DFT results

With optB88-vdW//rev-vdW-DF2, we obtain for the reaction Ni(tmeda)Cl* → Ni(tmeda)* + Cl* on Al-terminated NiAl(100) (tmeda: tetramethylethylenediamine) (remark: this method puts whole depositions too far uphill) an energy change of the surface reaction, each species adsorbed on its own of -0.11 eV. Calculations on the reaction Hf(NH2)Cp2Cl2* → HfCp2Cl2* + NH2* on Hf/N-terminated HfN(100) with rev-vdW-DF2 (remark: this method puts whole depositions too far uphill; an adsorbate's ring lies on the surface, and has nearly left its metal) yield an energy change of the surface reaction, each species adsorbed on its own of 0.77 eV. With RPBE//rev-vdW-DF2, we obtain for the loss of one H atom from adsorbed C2H6 to the Ir(100) surface, leaving C2H5* and H* (remark: not checked against measurements) an energy change of the surface reaction, each species adsorbed on its own of -0.13 eV. With HSE06-D3(BJ)//r2SCAN+rVV10, we obtain for the etch step (*Si)3SiH + OH(g) → (*Si)3Si• + H2O(g) (OH• taking H) on Si(111) with a single hydrogen atom chemisorbed on each first-layer silicon atom (in-plane cell area of 1.15 nm²) (remark: not checked against measurements) a ΔE (separated reactants → separated products) of -1.82 eV, a reaction energy ΔEr (free reactants to adsorbed products, desorption excluded) of -1.98 eV and a desorption energy E_des of the volatile product of 0.15 eV. With rev-vdW-DF2, we obtain for the bond-breaking step CH3CH2I* → CH3CHI* + hydrogen adatom on ruthenium (0001) with a preadsorbed CH2CHCH2 density of 2.9 nm⁻² (A = 1.02 nm²) (remark: not checked against measurements; an adsorbed state may be short-lived) an energy change of the surface reaction, each species adsorbed on its own of 0.24 eV. With r2SCAN+rVV10//rev-vdW-DF2, we obtain for the reaction CH3C(CH2)NC(CH2)NC(CH2)CH3* → CH3C(CH)NC(CH2)NC(CH2)CH3* + H* on Al/Cu-terminated η2-CuAl(001) (axes b < c < a) (remark: not checked against measurements) an energy change of the surface reaction, each species adsorbed on its own of 0.07 eV. With rev-vdW-DF2, we obtain for loss of one H atom from adsorbed CH2CHCH to the surface, forming CH2CCH* and H*, on Al-terminated Ni2Al3(10-11) (remark: not checked against measurements) an energy change of the surface reaction, each species adsorbed on its own of -0.09 eV. Calculations on the reaction GeH2* → GeH* + H* (decomposition of an adsorbed fragment; the group's H moves to a surface Ge atom that is bonded to its site) bridging neighbouring atoms of two dimers in one row (Ge and Ge) on otherwise bare Ge(001)-(2×1) (surface supercell of 2.56 nm²) with HSE06-D3(BJ)//r2SCAN+rVV10 (remark: not checked against measurements; other bonds change too; the surface rearranged as it relaxed) yield a reaction energy (negative = exothermic) of -0.52 eV. With r2SCAN+rVV10//rev-vdW-DF2, we obtain for Al(N(CH3)2)2* + ZrI4* → Al(N(CH3)2)2I* + ZrI3* on Al-terminated D0_23 ZrAl3(110) (remark: this method puts whole depositions too far uphill) an energy change of the surface reaction, each species adsorbed on its own of 0.14 eV. Calculations on the reaction H2* → 2 H* on Al-terminated RuAl(100) precovered with 7.4 CH3 per nm² (1.07 nm² cell) with r2SCAN+rVV10//rev-vdW-DF2 (remark: not checked against measurements; a stray imaginary mode, so a lower structure may lie near) yield an energy change of the surface reaction, each species adsorbed on its own of -1.02 eV. With optB88-vdW//rev-vdW-DF2, we obtain for the reaction [CH3][N]1[SiH]2[N]([CH3])[C]12[CH3]* → cyclo[C(CH3)(NCH3)N(CH3)SiH]* on Co(0001) (remark: not checked against measurements) an energy change of the surface reaction, each species adsorbed on its own of 0.98 eV. With RPBE//r2SCAN+rVV10, we obtain for the ligand transfer O* + SOBr2 → O-SOBr* + Br*, which hands Br to a top In atom (originally bonded to 5 O) on (111)-oriented bixbyite In2O3 with a clean surface (cell area 1.78 nm²) (remark: not checked against measurements; the ligand ends on another atom) a ΔE_rxn (separated reactants → product, most favourable site found) of -1.35 eV. With r2SCAN+rVV10, we obtain for the reaction AlCl3(g) → AlCl2* + Cl* (dissociative adsorption; AlCl2 goes to the C atom and Cl to the Si atom) at two bonded surface atoms (bare Si and bare C) on 4H-SiC(11-20) slab with the remaining surface sites capped by H atoms (simulation cell of area 1.07 nm²) (remark: not checked against measurements) a relative energy of the product (non-interacting reactants taken as zero) of -2.96 eV. With rev-vdW-DF2, we obtain for the reaction SiH2SiH2* → 2 SiH2* on Ni-terminated δ-Ni2Si(100) (axes b < a < c) precovered with 2.9 PF3 per nm² (A = 1.05 nm²) (remark: not checked against measurements; the layer rearranges into a higher form than its reference, and a lower one may exist) an energy change of the surface reaction, each species adsorbed on its own of 0.18 eV. With RPBE//rev-vdW-DF2, we obtain for loss of a C atom from CCCC* to the Al/Co-terminated CoAl(110) surface, leaving CCC* + C* (remark: not checked against measurements; the program warned about an electronic state) an energy change of the surface reaction, each species adsorbed on its own of 0.09 eV. Calculations on the reaction Ti(CH3)2Cp2* → Ti(CH2)(CH3)Cp2* + H* on Si/Ti-terminated C54-TiSi2(131) (axes a < b < c) with RPBE//rev-vdW-DF2 (remark: this method puts whole depositions too far uphill; an adsorbate's ring lies on the surface, and has nearly left its metal) yield an energy change of the surface reaction, each species adsorbed on its own of 1.11 eV. Calculations on SiH3Cl* → SiH2Cl* + H* on the Si-terminated CoSi2(111) surface with 0.7 iPr-DAD/nm² preadsorbed (1.49 nm² cell, iPr-dad: 1,4-diisopropyl-1,4-diazabutadiene) with rev-vdW-DF2 (remark: not checked against measurements) yield an energy change of the surface reaction, each species adsorbed on its own of -1.09 eV. Calculations on the reaction Al(C2H5)2(acac)* → Al(C2H5)2* + acac* on Al/Cu-terminated θ-CuAl2(101) (acac: acetylacetonate) with rev-vdW-DF2 (remark: this method puts whole depositions too far uphill) yield an energy change of the surface reaction, each species adsorbed on its own of 0.35 eV. Calculations on loss of one Br atom from adsorbed SiBr3 to the surface, forming SiBr2* and Br*, on Si-terminated Mo5Si3(110) with rev-vdW-DF2 (remark: not checked against measurements) yield an energy change of the surface reaction, each species adsorbed on its own of -0.98 eV. With optB88-vdW//rev-vdW-DF2, we obtain for the reaction SiHCl3* → SiHCl2* + Cl* on Si-terminated tetragonal MoSi2(112) precovered with 3.6 (Cp) per nm² (A = 1.65 nm²) (remark: not checked against measurements; the layer rearranges into a higher form than its reference, and a lower one may exist; the search may have missed a lower arrangement of the layer) an energy change of the surface reaction, each species adsorbed on its own of 0.00 eV. Calculations on the reaction SiH3SiH2SiH2* → SiH2SiH2* + SiH3* on Sc/Si-terminated ScSi(010) (axes c < a < b) with optB88-vdW//rev-vdW-DF2 (remark: not checked against measurements; an adsorbate has partly split) yield an energy change of the surface reaction, each species adsorbed on its own of -0.62 eV. Calculations on the decomposition of adsorbed CHOH to adsorbed HCO and adsorbed H on silicon-terminated HfSi(210) (indexed with b < c < a) with rev-vdW-DF2 (remark: not checked against measurements) yield an energy change of the surface reaction, each species adsorbed on its own of -0.50 eV. Calculations on the elementary step CH3CCCCH2* → CH3CC* + CH2C* over the Al/Rh termination of RhAl(110) after deposition of 15.8 Al atoms per nm² (A = 1.01 nm²) with rev-vdW-DF2 (remark: not checked against measurements; the surface itself rearranges) yield an energy change of the surface reaction, each species adsorbed on its own of 0.01 eV. With rev-vdW-DF2, we obtain for the reaction cyclo[CH2CHCHCH2CHCHCHCH]* + O* → cyclo[CH2CHCHCHCHCHCHCH]* + OH* on Rh(100) (remark: not checked against measurements) an energy change of the surface reaction, each species adsorbed on its own of -0.51 eV. With HSE06-D3(BJ)//r2SCAN+rVV10, we obtain for the etch step *Al + *OH + HF(g) + HF(g) → *Al-F + HF(g) + H2O(g) (HF turning OH into H2O, with a second HF as the proton's relay) on hydroxylated α-Al2O3(0001), with 15.3 bridging OH per nm² (1.37 nm² cell) (remark: not checked against measurements; a surface atom is also pulled from its site) a ΔE_rxn (separated reactants → separated products) of 1.77 eV and an energy of the adsorbed products relative to the separated reactants, before desorption of -0.31 eV. With rev-vdW-DF2//r2SCAN+rVV10, we obtain for the reaction O-H* + NbF5 → O-NbF4* + HF (first ligand exchange) on hydroxylated monoclinic HfO2(-111) surface bearing 2.3 terminal OH and 2.3 bridging OH per nm² (simulation cell of area 1.31 nm²) (remark: not checked against measurements) a ΔE_rxn (separated reactants → separated products) of -1.84 eV, an energy of reaction with all products still adsorbed, relative to the isolated reactants of -2.02 eV and a volatile by-product desorption energy of 0.17 eV. With RPBE//r2SCAN+rVV10, we obtain for the etch step (*N)(*O)2SiF + HF(g) → (*N)(*O)SiF2 + *OH (HF breaking the Si-O back bond, with a neighbouring group of the surface as the proton's relay) on amorphous Si2N2O terminated with 1.7 NH2, 3.4 OH and 3.4 NH groups per nm² (at the Si initially bonded to F (1.59 Å), O (1.62 Å), O (1.62 Å) and N (1.70 Å), breaking its 1.62 Å bond, 1.18 nm² cell) (remark: not checked against measurements; its edge-sharing tetrahedra may be unusually reactive; one patch of a glass that a learned potential made; one site of one small amorphous model; the surface is metastable, as it has a lower form) an E_rxn (product minus isolated reactants) of 0.02 eV. Calculations on the reaction P-O + H2S → P-SH + H-O of one molecule with one P-O bond in BPSG dielectric containing three boron and two phosphorus atoms per 14 silicon atoms (represented by Si28B6P4O75) (avg. over 3 typical bond sites) with r2SCAN on r2SCAN+rVV10 geometries (remark: the same calculation in r2SCAN+rVV10 missed its lab check on reaction energies; the glass is a bond-switching model) yield a ΔEr with respect to the isolated gas molecule and the empty glass host (exothermic if < 0) of 0.98 eV. With r2SCAN+rVV10, we obtain for the reaction S-S + H2O → S-OH + H-S of one molecule with one S-S bond in amorphous GeS2 (mean over 3 typical bonds) (remark: this method missed its lab check on reaction energies; a learned potential made the glass; many such bonds gave no path) a ΔEr with respect to the isolated gas molecule and the empty glass host (exothermic if < 0) of 0.66 eV. Calculations on the surface reaction CH3OH* → CH2OH* + H* over Mo(110) in the presence of 2.3 adsorbed acac groups per nm² (1.75 nm² cell, acac: acetylacetonate) with optB88-vdW//rev-vdW-DF2 (remark: not checked against measurements; the layer has a lower arrangement that the search missed) yield an energy change of the surface reaction, each species adsorbed on its own of 0.19 eV. With r2SCAN+rVV10//rev-vdW-DF2, we obtain for the reaction cyclo[C(CH3)(SiI)CHCHCHCH]* → cyclo[C(CH3)(Si)CHCHCHCH]* + I* on Si-terminated ZrSi2(021) (axes c < a < b) (remark: not checked against measurements) an energy change of the surface reaction, each species adsorbed on its own of -1.03 eV. Calculations on the loss of one F atom from adsorbed ZnF2 to the Pt(111) surface, leaving ZnF* and F* with RPBE//rev-vdW-DF2 (remark: this method puts whole depositions too far uphill) yield an energy change of the surface reaction, each species adsorbed on its own of 0.13 eV.